Computed values

With r2SCAN+rVV10, we obtain for RbK2P in Fm-3m a valence-band separation Ev1 − Ev2 of 0.00 eV.
Calculations on TaFe2Ir in P4/mmm with HSE06 hybrid DFT yield a calculated band gap of 0.00 eV.
Calculations on Fe6NiGe in C2/m with r2SCAN meta-GGA yield a minimum Fe–Fe interatomic distance of 2.46 Å, a nearest-neighbour Fe–Ni distance of 2.47 Å and a nearest-neighbour Fe–Ge distance of 2.50 Å.
Calculations on NbRhGe in F-43m with r2SCAN meta-GGA yield an average Bader charge of Nb of 1.41 e, an average Bader charge of Rh of -1.19 e and an average Bader charge of Ge of -0.22 e.
Calculations on CsKWS4 in P21/m with r2SCAN+SOC yield a r2SCAN band gap with spin-orbit coupling of 2.31 eV.
With r2SCAN meta-GGA, we obtain for Mg14ZnSi in Amm2 an interband ε2 at 0.5 eV of 171, an interband ε2 at 0.75 eV of 125, an interband ε2 at 1 eV of 83, an interband ε2 at 1.25 eV of 52, an interband ε2 at 1.5 eV of 31 and an interband ε2 at 2 eV of 15.
Calculations on Ca2LaBiN in P4/mmm with r2SCAN+rVV10 yield an atomic volume of 24.4 Å³/atom.
Calculations on MnNi2Pt3 in Cmmm with r2SCAN meta-GGA yield a magnetisation μ0M of 0.34 T and a spin polarization at the Fermi level of -47 %.
Calculations on Sc6Ir2In in Immm with r2SCAN meta-GGA yield a Sc 3d partial density of states at the Fermi level per eV per Sc atom of 1.10, an Ir 5d partial density of states at the Fermi level per eV per Ir atom of 0.22, an In 5s partial density of states at the Fermi level per eV per In atom of 0.023 and an In 5p partial density of states at the Fermi level per eV per In atom of 0.29.
With r2SCAN meta-GGA, we obtain for NbMn2B4 in Immm an average imaginary part of the interband relative permittivity (800–2500 nm) of 33.
With r2SCAN+U+rVV10, we obtain for Cs5RbZnCoO5 in Cm an effective electron mass at 7° to the [101] direction of 0.43 m_0, a b-axis electron effective mass of 0.45 m_0 and an effective electron mass at 4° to the [10−1] direction of 0.59 m_0.
With r2SCAN meta-GGA, we obtain for Hf2Co in I4/mcm a G of 41.0 GPa, a tensile modulus of 111 GPa, a negative ratio of transverse to axial strain of 0.36, a volumetric mass density of 12.8 g/cm3, a bulk modulus B of 130 GPa and a universal anisotropic index of 1.6.
With r2SCAN meta-GGA, we obtain for Zr6C4P in Cmcm a number of 4d electrons per zirconium atom in filled states of 2.9, a number of 2p electrons per carbon atom in filled states of 3.3, a C 2p-band center vs. EF (occupied states) of -3.04 eV, a number of 3p electrons per phosphorus atom in filled states of 3.8 and a P 3p-band center vs. EF (occupied states) of -3.96 eV.
With r2SCAN meta-GGA, we obtain for Hf2MoCo3 in P63/mmc a formation energy from the elements of -0.19 eV per atom.
With r2SCAN meta-GGA, we obtain for InAl2CrS6 in C2/c a site-averaged Cr spin moment (incl. induced contributions) of 3 Bohr magnetons.
Calculations on Sr2Ru2Ga2C in C2/m with r2SCAN meta-GGA yield a Re(ε) at 633 nm of 1.5 and an ε2 at 633 nm of 13.
With r2SCAN+rVV10, we obtain for C11H10Cl4N2Pd in P-1 a number of 2p electrons per nitrogen atom in filled states of 3.5, an occupied N 2p band centre relative to the VBM of -5.42 eV, a number of 1s electrons per hydrogen atom in filled states of 0.7, an occupied H 1s band centre relative to the VBM of -6.22 eV, a number of 4d electrons per palladium atom in filled states of 8.7 and an occupied Pd 4d band centre relative to the VBM of -1.48 eV.
Calculations on Mg3Pt2Sn in Pmc21 with r2SCAN meta-GGA yield a mean Mg Bader volume of 6.2 Å³, a mean Pt Bader volume of 35.2 Å³ and a mean Sn Bader volume of 21.5 Å³.
Calculations on Pd5Pt6In in Immm with r2SCAN meta-GGA yield a g(EF) of 1.34 per eV per atom.
With r2SCAN+U, we obtain for Rb4TlNi3F12 in Im-3m a nearest-neighbour Ni–F distance of 1.92 Å, a nearest-neighbour Tl–F distance of 2.31 Å and a nearest-neighbour Rb–F distance of 2.99 Å.
Calculations on KRhU2S4 in Cmcm with HSE06 hybrid DFT yield a calculated band gap of 0.00 eV.
Calculations on Nb2Au in P4/nmm with r2SCAN meta-GGA yield an average imaginary part of the interband relative permittivity (800–2500 nm) of 35.
Calculations on C22H24CuN4O4 in P-1 with r2SCAN+rVV10 yield a bulk modulus B0 of 13 GPa.
With r2SCAN+U, we obtain for K2Na2NbW3O12 in Pmm2 a number of 2p electrons per oxygen atom in filled states of 4.9 and an O 2p-band center vs. EF (occupied states) of -5.23 eV.
Calculations on KPbIF2 in Cmcm with r2SCAN+SOC yield a valence-band spin splitting of 0.00 meV, a k-linear spin-splitting coefficient of the valence band of 0.00 eV Å, a conduction-band spin splitting of 0.00 meV and a linear spin-splitting coefficient of the conduction band of 0.00 eV Å.
With r2SCAN meta-GGA, we obtain for HgIn in R-3m a bulk modulus B0 of 35 GPa.
Calculations on ordered Ba0.5Sr0.5CuAs in P-3m1 with r2SCAN meta-GGA yield a ħω_p of 0.71 eV, a vF,rms of 2.77 ×10⁵ m/s, a ρ0λ product of 313 ×10⁻¹⁶ Ω m², a smallest intraband plasma frequency of 0.35 eV, a maximum Drude plasma frequency of 0.83 eV and a resistivity scaling figure of merit ρλ for the best axis of 238 ×10⁻¹⁶ Ω m².
With r2SCAN+rVV10, we obtain for Cs6Au3Br2Cl in C2/m a mean Cs Bader volume of 40.3 Å³, a mean Au Bader volume of 51.0 Å³, a mean Br Bader volume of 47.8 Å³ and a mean Cl Bader volume of 40.5 Å³.
Calculations on ordered MgSn0.5Ge0.5N2 in Pmn21 with r2SCAN meta-GGA yield a C44 of 77.6 GPa, a C55 of 68.3 GPa and a C66 of 63.9 GPa.
Calculations on ferrosoferric oxide in P2/m with HSE06 hybrid DFT yield a max. abs. magnetic moment per Fe atom (within atomic spheres) of 4.02 Bohr magnetons and a max. abs. magnetic moment per O atom (within atomic spheres) of 0.26 Bohr magnetons. As measured, Fe3O4 (Fd-3m) has an ordered moment of 3.7 μB (powder, for Fe, 298 K, B (octahedral) site, room temperature uncertain).
With HSE06 hybrid DFT, we obtain for Li2CdP4O12 in Pnma a calculated band gap of 6.73 eV.
Calculations on K3GdP2 in Ibam with r2SCAN+rVV10 yield an occupied P 3p band centre relative to the VBM of -0.89 eV.